Computed values

[GGA-PBE] YbLaO2 (space group R-3m, rhombohedral): ΔE_f = -2.81 eV/atom
[GGA-PBE] Mn3NaCs2F12 (space group C2/m, monoclinic): calculated bandgap energy = 1.99 eV
[r²SCAN] ScLuS3 (space group Pnma, orthorhombic): volume per atom = 20.7 Å3/atom
[r²SCAN] Sn2TlCsTe6 (space group P1, triclinic): ΔE_f = -0.41 eV/atom
[r²SCAN] Nb2Li4O5 (space group Pmm2, orthorhombic): magnetization M = 0.00 μ_B/atom
[r²SCAN] gadolinium diboride (space group C2/m, monoclinic): magnetization M = 0.00 μ_B/atom
[r2SCAN+U] HgBe2CrF6 (space group C2/m): maximum atomic magnetic moment μ_max = 2.92 μB, volume magnetization μ_0M = 0.00 T, magnetic energy difference ΔE = E_other − E_FM (lowest-energy other order) = -123.6 meV per magnetic atom
[r2SCANh] ThCu2Ba2S5 (space group C2/m, monoclinic): magnetization M = 0.00 μ_B/atom
[r²SCAN] Li5ZrN3 (space group R3m): magnetization M = 0.00 μ_B/atom
[r²SCAN] RbBr5 (space group P4/nbm, tetragonal): volume per atom = 34.4 Å3/atom
[r²SCAN] Ir2FeHf (space group P4/mmm, tetragonal), spin-unpolarized: ΔE_f = -0.39 eV/atom
[r2SCAN+U] Cs2FeF5 (space group P4/mmm): calculated bandgap energy = 3.55 eV
[r²SCAN] RhRbF3 (space group Pm-3m, cubic): ΔE_f = -2.09 eV/atom
[HSE] Lu3GaO6 (space group Cmc21): calculated minimum direct band gap = 5.21 eV, mass per unit volume = 9.09 g/cm^3
[r2SCAN+rVV10] Bi2YLi3 (space group P-3m1, trigonal): volume per atom = 22.4 Å3/atom
[r²SCAN] Sn2Ni2VNb (space group P63/mmc, hexagonal): ΔE_f = -0.19 eV/atom
[r2SCAN+rVV10] Pd4RbS2 (space group Cmmm, orthorhombic): volume per atom = 19.3 Å3/atom
[r2SCAN with independent particles and G0W0's gap, where absorption reaches 1 per μm] potassium amide (space group P21/m, monoclinic), gap: G0W0, wavelength: 589, thickness: 500: optical absorption edge taken at α = 1 μm⁻¹ = 5.06 eV
[r2SCAN+rVV10] CrTlCl3 (space group Pnma, orthorhombic): volume per atom = 24.1 Å3/atom
[r2SCAN+rVV10] MgH2F4 (space group P21/c, monoclinic): total (electronic + ionic) dielectric constant = 4.4
[r2SCAN+rVV10] Cd2P2Se6 (space group R-3): energy release (−ΔE) on reactive uptake of O2 = 5.74 eV per molecule, first-step O2 uptake by mass = 12.6 %
[r²SCAN] Ho2CaO4 (space group Fd-3m, cubic) (remark: 4f moments left out): magnetization M = 0.00 μ_B/atom
[r2SCAN+rVV10] CuInI2 (space group I4/mcm): mass per unit volume = 5.96 g/cm^3, decomposition energy (negative if stable) = 125 meV/atom, atomization energy per atom = 2.74 eV/atom
[GGA-PBE] Mn3Sb4 (space group C2/m, monoclinic): ΔE_f = 0.04 eV/atom